[r2SCAN+rVV10] 6-coordinate surface site on α-AlF₃(011̄2), ligand transfer F* + AlCl(CH3)2 → Cl* + AlF(CH3)2, which hands Cl to a top Al atom (originally bonded to 6 F; already with 1 Cl in place of as many F), 1.92 nm² cell (remark: the ligand ends on another atom): Cl-Al distance in the product between the atoms that were meant to bond = 4.63 Å
[DD-PBE0] F on O's site in amorphous In-Zn oxide (In:Zn = 1:5), at an O site originally bonded to Zn at 1.94 Å, Zn at 1.94 Å, Zn at 2.03 Å, Zn at 2.14 Å (remark: a learned potential made the glass; not checked against measurements; one site in one model): Fermi level, counted upwards from the conduction band minimum, at which the ion takes two electrons and parts into a neutral O vacancy and a distant ion (charge +1) = 0.45 eV
[r2SCAN with HSE06 band edges] rhombohedral lithium niobate (R3c), niobium-site boron (remark: the host's gap is unsure; the carriers probably lie mostly on the host's atoms): transition level above valence band (+3/-2) = 1.91 eV, transition level below conduction band (+3/-2) = 3.12 eV
[optB88-vdW//rev-vdW-DF2] conversion of adsorbed RhCl(PF₃)₂ and adsorbed silicon into adsorbed Rh(PF₃)₂ and adsorbed SiCl on Rh(211) (remark: the same calculation in rev-vdW-DF2 missed its lab check; a bond is so stretched that an adsorbate may be little more than its pieces; a lower path, on which other bonds change too, may exist; the barrier may be far too high, as the path may not begin at the reactant's lowest pose): activation barrier from the separately adsorbed reactants = 1.52 eV
[PBEsol ΔSCF on r2SCAN geometries] zinc blende indium phosphide (F4̄3m), oxygen–nitrogen defect pair (O_P–N_P), charge +1, atom: N with 4 In at 2.19 to 2.28 Å, part of the defect (remark: such values missed their lab check; one k-point can split like atoms by about 0.3 eV): core-level N 1s binding-energy shift (relative to N on P's site at charge 0) = 0.32 eV
[HSE] B1 magnesium oxide, titanium–gallium defect pair (Ti_Mg–Ga_Mg), charge 0, spin 1/2, about C2v symmetry, nucleus: O with 5 Mg at 2.01 to 2.16 Å and 1 Ga at 2.24 Å, 3.5 Å from the atom with the most spin, mean of 2 alike (remark: this charge is never the stable one): isotropic ¹⁷O hyperfine coupling a = 14.8 MHz, axial ¹⁷O hyperfine coupling b (A∥ = a + 2b) = 1.56 MHz, quadrupole coupling eQVzz/h of ¹⁷O = 0.65 MHz, field-gradient asymmetry η = 0.32, net spin on the atom (in its Voronoi cell) = -0.007 electrons, net s spin on the atom (in its PAW sphere) = -0.002 electrons
[r2SCAN+rVV10] Y,H-codoped polar orthorhombic HfO₂ (Pca2₁) with Y on 6.25% of cation sites and H on 3.12% of anion sites, stress-free, one quasi-random Hf30Y2O62H2 cell, single domain, axis 1 the long one and 3 along the polarization as counted from fluorite (remark: not checked against measurements): piezoelectric constant e33 = -1.35 C/m², piezoelectric constant e31 = -1.43 C/m², piezoelectric constant e32 = -1.41 C/m², piezoelectric constant e15 = -0.19 C/m², piezoelectric constant e24 = 0.59 C/m²
[rev-vdW-DF2] reaction CoCp(CO)2* → Co(cyclo[CCHCHCHCH])(CO)2* + H* on Co/Si-terminated CoSi(100) precovered with 20.5 Co per nm², 1.56 nm² cell (remark: this method missed its lab check on clean surfaces' barriers): energy of the transition state relative to the gas-phase reactant = -2.79 eV